With LAK on r2SCAN geometries, we obtain for a Ga atom (bonded to 4 O; to 5 O without the defect; 2.36 Å from the defect) at an O vacancy (charge +2; the missing O was bonded to 1 In and 2 Ga; nearest metals Ga at 2.2 Å, In at 2.3 Å, Ga at 2.4 Å, Ga at 3.4 Å and Zn at 3.5 Å) in a-InGaZnO (In:Ga:Zn = 2:3:1) (remark: such values missed their lab check; a learned potential made the glass) a ⁷¹Ga quadrupole coupling C_Q (eQV_zz/h) of 8.5 MHz.
With B3LYP-D4/C-PCM, we obtain for the aqueous cleavage of the Ge-Ge bond of Ge(GeH3)(OH)2-GeH3 (a cluster model of germanium) by HCl (3 further explicit waters, etchant at 1 mol/L, its parts already together, direct path with no adduct) (remark: this method missed its lab check; ωB97M-V's barriers for Ge and SiGe are far above those from measured etch rates) a free energy rise between the two structures that determine the ωB97M-V barrier (25 °C) of 134.9 kJ mol⁻¹.
With r2SCAN ΔSCF on r2SCAN+rVV10 geometries, we obtain for a Hf atom (in Cl3Hf; bonded to 3 Cl, and to 3 O of the surface) of the adsorbed product of the step O-H* + HfCl4 → O-HfCl3* + HCl on Si(111) slab with every first-layer Si terminated by a single OH (adsorbed at an areal density of 0.87/nm²) (remark: not checked against measurements; an idealized termination; the product may have lower forms; less sure, as electrons probably drifted into a level that the hole pulls down; less sure for a transition metal in a compound) a ΔE_B(Hf 4f7/2) relative to Hf bound to 4 Cl in HfCl4(g) of -2.91 eV and a screening contribution to the Hf 4f7/2 binding energy shift with respect to Hf bound to 4 Cl atoms in gaseous HfCl4 of -1.49 eV.
Calculations on an O atom (bonded to 2 In and 3 Zn; 3.38 Å from the defect) at an O vacancy (charge 0; the missing O was bonded to 2 In and 1 Zn; nearest metals Zn at 1.7 Å, In at 1.7 Å, In at 2.1 Å, In at 3.2 Å and In at 3.4 Å) in amorphous oxide of In and Zn in the atomic ratio 1:1 with r2SCAN (remark: such values missed their lab check; a learned potential made the glass; the sign means little, as η is near 1) yield an oxygen-17 quadrupolar coupling C_Q of -1.80 MHz and an EFG tensor asymmetry of 0.93.
With a mean-field microkinetic model on r2SCAN+rVV10//rev-vdW-DF2 (worse than guessing on published processes), we obtain for Mo thermal ALD on Mo(110) with Mo(CH2CHCHCH2)3 as the precursor and N2H4 as the co-reactant (doses: 10 Pa for 2 s then 100 Pa for 10 s, with 5 s purges) (remark: this model missed its lab check; the precursor already loosens a ligand as it lands; the model has no sink for the precursor's carbon, so any that stays limits growth; saturation is unsure, as dense layers rebuild the surface; no growth of Mo, with solid MoN favoured; that may be false, as this functional puts deposition too far uphill) a net per-cycle Mo growth at 200 °C of 0.00 atoms/nm².
Calculations on BaTiO3 (perovskite, 8 f.u.) with H interstitial (×2) and Ba vacancy (×1) defects (lowest-energy config. found, stress = 0, SG P1, pseudocubic a ≤ b ≤ c) with PBEsol on r2SCAN+rVV10 geometries (remark: not checked against measurements) yield an avg. Ba Born effective charge (BEC, aa component) of 2.71 e, an average Z*_bb(Ba) of 2.80 e, a mean barium Born dynamical charge along c of 2.81 e, an avg. Ti Born effective charge (BEC, aa component) of 6.52 e, an average Z*_bb(Ti) of 5.73 e and a mean titanium Born dynamical charge along c of 5.63 e.
Calculations on initially clean bixbyite In2O3(111) after adsorption of 1.7 HBr/nm² (1.78 nm^2 surface supercell) with r2SCAN+rVV10 yield a mean Bader charge of added Br bonded to 2 In of -0.63 e and a mean length of the Br-In bonds formed by added Br with In coordination number 2 of 2.859 angstrom.
Calculations on 3C-SiC (space group F-43m) doped with 1.8×10²¹ cm⁻³ Sb occupying 3.7% of the C sites (without spin-orbit coupling, periodic arrangement of neutral dopant atoms, undoped bulk r2SCAN cell dimensions) with TASK on r2SCAN geometries (remark: not checked against measurements; the valence band edge is ill-defined) yield a calculated mean energy of the Sb p level in the gap (above the valence band edge) of 0.37 eV, a calculated bottom of the Sb p level in the gap (above the valence band edge) of -0.09 eV, a calculated top of the Sb p level in the gap (above the valence band edge) of 0.78 eV, an electron occupancy of the Sb p-derived defect level in the gap of 100 % and a share on Sb of the Sb p level in the gap of 33 %.
With scalar-relativistic r2SCAN, we obtain for an isolated He⁰–La⁰ atom pair (lowest-energy spin-unrestricted solution found) a ⟨S²⟩ at 0.1 Å of 1.78, a ⟨S²⟩ at 0.125 Å of 1.27, a ⟨S²⟩ at 0.15 Å of 3.75, a ⟨S²⟩ at 0.2 Å of 3.75, a ⟨S²⟩ at 0.25 Å of 3.75 and a ⟨S²⟩ at 0.3 Å of 3.75.
Calculations on HgPt2Se3 [P-3m1] (r2SCAN structure) with r2SCAN with spin–orbit coupling yield a ρ₀λ product along a (constant mean free path approximation) of 74.0 ×10⁻¹⁶ Ω m², a ρλ along the c axis at constant λ of 120 ×10⁻¹⁶ Ω m² and a ρ·λ (constant-MFP model, with ρ taken as 3/Tr σ) of 84.9 ×10⁻¹⁶ Ω m².
With HSE06, we obtain for B on the Si site complexed with an interstitial O atom in 4H-SiC (lowest-energy configuration for each charge state) (remark: not checked against measurements) a relaxation volume ΔV_rel of the 0 charge state of 5.5 Å^3, a strain derivative of the formation energy in charge state 0 under tensile biaxial strain in the (001) plane of -140 meV/%, a minimum ∂E_form/∂ε over orientations, uniaxial tension along [100] with lateral relaxation, charge state 0 of -123 meV/% and a rate of change of the formation energy with uniaxial-stress tensile strain along [100], q = 0, highest value over orientations of 79 meV/%.
Calculations on the gas-phase DEA pathway from AsCl2(SH) to the fragment anion SH⁻ and its neutral counterpart AsCl2 with ωB97M-V//ωB97X-D3(BJ) (remark: not checked against measurements) yield a thermochemical threshold at 0 K of 0.20 eV.
Calculations on the IrOCl2⁻ + Cl dissociation channel of isolated IrOCl3⁻ with ωB97M-V//ωB97X-D3(BJ) (remark: not checked against measurements; a ground state's spin is unsure) yield an energy change on dissociation at 0 K of 2.98 eV.
With HSE06, we obtain for polar orthorhombic Hf0.5Zr0.5O2 with Ce substituting for 6.25% of the cations (at zero stress, single quasirandom Hf15Zr15Ce2O64 supercell without domain walls, tensor axes: 1 long axis, 3 along P (P = 0 in fluorite)) (remark: not checked against measurements) a piezoelectric coefficient d33 of -1.8 pm/V, a piezoelectric coefficient d31 of -4.1 pm/V, a piezoelectric coefficient d32 of -2.0 pm/V, a piezoelectric coefficient d15 of -3.6 pm/V, a piezoelectric coefficient d24 of 6.5 pm/V and a thin-film piezoelectric coefficient d33,f along c, substrate-clamped of -3.54 pm/V.
With PBEsol + non-self-consistent spin-orbit coupling on rescaled r2SCAN geometries, we obtain for a free-standing 0.83 nm diameter [10-10] nanowire of WC [P-6m2] (26 atoms per repeat, as W13C13, 300 K, current along the wire) (remark: not checked against measurements; the k-mesh may miscount a channel; run without spin, though it may be magnetic) a ballistic conductance at -0.2 eV relative to the Fermi level of 2.14 G₀, a ballistic conductance at -0.1 eV relative to the Fermi level of 2.53 G₀, a ballistic conductance at +0.1 eV relative to the Fermi level of 1.71 G₀ and a ballistic conductance at +0.2 eV relative to the Fermi level of 2.04 G₀.
With r2SCAN, we obtain for F hopping between interstitial positions in TiN [Fm-3m, No. 225] (highest TS for 3D diffusion, F coordination: 4 Ti + 2 N, off-lattice host N) (remark: rough, from a coarse k-mesh) a defect relaxation volume of 15.1 Å^3.